Calculated properties

Crystal  Symmetry  Case  Functional  Remark  Result
trigonal Cu2ZrP2  P-3m1  uniaxial [0001] strain of -2.4%  PET-OMAD-S (machine-learned potential)  -  energy relative to the unstrained cell 5.077 meV/atom; uniaxial stress, positive in tension -4.574 GPa
beta-quartz silica  -  biaxially strained by +1% in the (11-20) plane  Vashishta (force field)  -  energy relative to the unstrained cell 0.796 meV/atom; mean in-plane stress, positive in tension 0.947 GPa
orthorhombic Ba2SiO4  Pnma  +1.5% biaxial strain in the (010) plane  PET-OMAD-S (machine-learned potential)  -  energy relative to the unstrained cell 3.009 meV/atom; mean in-plane stress, positive in tension 1.976 GPa
Zr3CN  R-3  +1.6% uniaxial strain along [0001], other dimensions held  PET-MAD-S 1.6 (machine-learned potential)  -  energy relative to the unstrained cell 3.519 meV/atom; uniaxial stress, positive in tension 4.741 GPa
hexagonal HfNi6Ge3Si3  P-6m2  biaxially strained by -1.5% in the (0001) plane  PET-MAD-S 1.6 (machine-learned potential)  -  energy relative to the unstrained cell 5.560 meV/atom; mean in-plane stress, positive in tension -4.906 GPa
tetragonal SrSbSe2F  P4/nmm  biaxially strained by +1.2% in the (001) plane  r²SCAN+D3(BJ)  -  energy relative to the unstrained cell 0.896 meV/atom; mean in-plane stress, positive in tension 1.394 GPa
orthorhombic HfMoSi  Pnma  (001) in-plane biaxial strain of +4.5%, no out-of-plane cell relaxation  DFT-PBEsol  -  energy relative to the unstrained cell 84.33 meV/atom; mean in-plane stress, positive in tension 16.91 GPa
hexagonal ordered Na0.5Li0.5S  P6_3/mmc  biaxially strained by +1.5% in the (0001) plane  revTPSS  -  energy relative to the unstrained cell 1.868 meV/atom; mean in-plane stress, positive in tension 1.158 GPa
Ga3AlN4  Amm2  -1% uniaxial strain along [010]  GFN1-xTB (tight binding)  -  energy relative to the unstrained cell 0.565 meV/atom; uniaxial stress, positive in tension -1.444 GPa
indium arsenide (InAs)  -  biaxially strained by -2.4% in the (001) plane  DFT (LDA)  -  energy relative to the unstrained cell 8.029 meV/atom; mean in-plane stress, positive in tension -2.021 GPa
InGaNAs  R3m  -2% biaxial strain in the (11-20) plane  PET-OMat-S (machine-learned potential)  -  energy relative to the unstrained cell 4.727 meV/atom; mean in-plane stress, positive in tension -2.057 GPa
tetragonal KLaSn2O6  P4/mmm  biaxially strained by +2% in the (110) plane  DFT-PBE  -  energy relative to the unstrained cell 9.087 meV/atom; mean in-plane stress, positive in tension 5.269 GPa
monoclinic ordered Hf0.5Ti0.5O2  P2_1  under uniaxial strain of +1% in the [100] direction, other dimensions fixed  DFT-PBE  -  energy relative to the unstrained cell 0.881 meV/atom; uniaxial stress, positive in tension 3.049 GPa
rhombohedral LaY4N5  R-3m  biaxially strained by +2% in the (0001) plane  PET-MAD-S 1.6 (machine-learned potential)  -  energy relative to the unstrained cell 12.16 meV/atom; mean in-plane stress, positive in tension 6.165 GPa
calcite-type gallium borate  -  uniaxial [1-100] strain of -1.5%  DFT-PBEsol  -  energy relative to the unstrained cell 2.241 meV/atom; uniaxial stress, positive in tension -5.319 GPa
tetragonal NbZrO4  P-4m2  biaxially strained by +2.4% in the (001) plane  DFT-PBE  -  energy relative to the unstrained cell 21.38 meV/atom; mean in-plane stress, positive in tension 12.24 GPa
orthorhombic Li4BaMgSi2  Pmm2  biaxially strained by -3.6% in the (100) plane  DFT (LDA)  -  energy relative to the unstrained cell 12.55 meV/atom; mean in-plane stress, positive in tension -3.015 GPa
B2PN  -  freestanding sheet, both in-plane lattice constants changed by +3%  DFT-r2SCAN  -  energy relative to the unstrained cell 47.59 meV/atom; mean in-plane stress, positive in tension 6.551 N/m
clinoenstatite (magnesium metasilicate)  -  biaxially strained by +0.8% in the (010) plane  DFT-r2SCAN  -  energy relative to the unstrained cell 1.035 meV/atom; mean in-plane stress, positive in tension 1.965 GPa
monoclinic Na5LiF6  C2/m  under uniaxial strain of -1.5% in the [100] direction, other dimensions fixed  PET-MAD-S 1.6 (machine-learned potential)  -  energy relative to the unstrained cell 0.826 meV/atom; uniaxial stress, positive in tension -1.556 GPa
tetragonal GeSc2Se2Te2  I-4m2  biaxially strained by +1.6% in the (001) plane  DFT-PBE  -  energy relative to the unstrained cell 5.227 meV/atom; mean in-plane stress, positive in tension 2.069 GPa
CoAl  P213  +1.5% biaxial strain in the (111) plane  PET-MAD-S 1.6 (machine-learned potential)  -  energy relative to the unstrained cell 5.196 meV/atom; mean in-plane stress, positive in tension 4.641 GPa
trigonal Cu4InGa3O8  P-3m1  under +2.25% shear between [11-20] and [0001]  DFT-PBEsol  -  energy relative to the unstrained cell 0.513 meV/atom; shear stress 0.602 GPa
orthorhombic Cs2Pb2ClBr5  Fmm2  biaxially strained by -0.8% in the (010) plane  SevenNet-l3i5 (machine-learned potential)  -  energy relative to the unstrained cell 0.536 meV/atom; mean in-plane stress, positive in tension -0.264 GPa
cubic potassium hexachlorostannate  Fm-3m  biaxially strained by +1.5% in the (001) plane  PET-MAD-S 1.6 (machine-learned potential)  -  energy relative to the unstrained cell 0.777 meV/atom; mean in-plane stress, positive in tension 0.307 GPa
ScInN2  C2/m  +4.5% biaxial strain in the (001) plane, other dimensions held  MACE-MPA-0 (machine-learned potential)  -  energy relative to the unstrained cell 55.13 meV/atom; mean in-plane stress, positive in tension 14.06 GPa
NbCr2RuCN  Pm  +2% biaxial strain in the (001) plane, other dimensions held  SevenNet-0 (machine-learned potential)  doubtful: it relaxed to a cell whose proportions differ from the given one's by over 8%  energy relative to the unstrained cell 13.88 meV/atom; mean in-plane stress, positive in tension 9.241 GPa
orthorhombic Li6CoMnN4  I222  biaxially strained by -0.75% in the (001) plane  PET-OMat-S (machine-learned potential)  -  energy relative to the unstrained cell 0.858 meV/atom; mean in-plane stress, positive in tension -2.020 GPa
SnWO5  Pmn21  +3% uniaxial strain along [100], other dimensions held  PET-OMat-S (machine-learned potential)  doubtful  energy relative to the unstrained cell 11.72 meV/atom; uniaxial stress, positive in tension 8.174 GPa
monoclinic Ga3P2N  Cc  uniaxial [010] strain of -0.8%  DFT-PBE  -  energy relative to the unstrained cell 0.572 meV/atom; uniaxial stress, positive in tension -1.277 GPa
WS2  P63/mmc  +1% uniaxial strain along [11-20]  PET-MAD-S 1.6+D3(BJ) (machine-learned potential)  -  energy relative to the unstrained cell 1.368 meV/atom; uniaxial stress, positive in tension 2.398 GPa
orthorhombic PZT 50/50 (Pb2ZrTiO6)  Pmm2  biaxially strained by -1% in the (100) plane  MACE-MPA-0 (machine-learned potential)  doubtful: it relaxed to a cell whose proportions differ from the given one's by over 8%  energy relative to the unstrained cell 1.077 meV/atom; mean in-plane stress, positive in tension -1.198 GPa